bare AlN (10-10) substrate, surface Al atom (bonded to 3 N, and to Cl of the adsorbate; 0.1 Å below the adsorbate-free surface's top heavy atom; one of 2 alike) beside intact adsorbed SiH2Cl2, surface concentration Γ = 1.08 nm⁻² / r²SCAN ΔSCF on r²SCAN+rVV10 geometries (remark: its lab check passed, but had no case like this; at best metastable, as a reacted form is lower) / Al 2p3/2 binding energy shift relative to the substrate peak 0.74 eV / Al 2p3/2 initial-state shift vs. the substrate line 0.62 eV / Al 2p3/2 core-level shift from the substrate line (final-state part only) 0.12 eV
clean α-Al2O3(0001) surface, surface Al atom (bonded to 3 O, and to O of the adsorbate; 0.2 Å above the adsorbate-free surface's top heavy atom) beside reacted SiMe3(OH) (split into C2H7OSi (on Al and O) and CH3 (on Al)), surface concentration Γ = 0.73 nm⁻² / r²SCAN ΔSCF on r²SCAN+rVV10 geometries (remark: its lab check passed, but had no case like this; other products may be lower) / Al 2p3/2 binding energy shift relative to the substrate peak -0.04 eV / Al 2p3/2 initial-state shift vs. the substrate line -0.45 eV / Al 2p3/2 core-level shift from the substrate line (final-state part only) 0.41 eV
bare RuAl (110) substrate, Al atom (bonded to 3 Cl, and to 2 Ru and Al of the surface) of intact adsorbed AlCl3, surface concentration Γ = 1.00 nm⁻² / RPBE ΔSCF on r²SCAN+rVV10 geometries (remark: not checked against measurements; at best metastable, as a reacted form is lower) / XPS chemical shift of Al 2p3/2 vs. Al bonded to 3 Cl in AlCl3(g) (adsorbate-free surface work function added) -3.94 eV
bare Mo(110), Al atom (bonded to 3 C, and to 3 Mo of the surface) of intact adsorbed AlMe3, coverage 0.89 per nm² / r²SCAN ΔSCF on r²SCAN+rVV10 geometries (remark: not checked against measurements; at best metastable, as a reacted form is lower) / core-level Al 2p3/2 binding-energy shift (relative to Al bonded to 3 C in gaseous AlMe3, after adding the adsorbate-free surface's work function) -2.49 eV / initial-state part of the Al 2p3/2 shift (relative to Al bonded to 3 C in gaseous AlMe3, after adding the adsorbate-free surface's work function) 0.63 eV / final-state (screening) part of the Al 2p3/2 shift (relative to Al bonded to 3 C in gaseous AlMe3, after adding the adsorbate-free surface's work function) -3.12 eV
bare NiAl(110), surface Al atom (bonded to 6 Ni and 2 Al, and to N of the adsorbate; 0.2 Å above the adsorbate-free surface's top heavy atom) beside intact adsorbed tBuNH2, coverage 1.08 per nm² / r²SCAN ΔSCF on r²SCAN+rVV10 geometries (remark: its lab check passed, but had no case like this) / Al 2p3/2 binding energy shift relative to the substrate peak 0.37 eV / Al 2p3/2 initial-state shift vs. the substrate line 0.48 eV / Al 2p3/2 core-level shift from the substrate line (final-state part only) -0.11 eV
hydroxylated MgO(111), with 13.1 bridging OH per nm², Al atom (bonded to 3 C, and to O of the surface) of intact adsorbed AlMe3, coverage 1.09 per nm² / PBEsol ΔSCF on r²SCAN+rVV10 geometries (remark: not checked against measurements) / aluminum 2p3/2 core-electron binding energy shift (ΔCEBE) from Al bonded to 3 C in an isolated Al(CH₃)₃ molecule -3.85 eV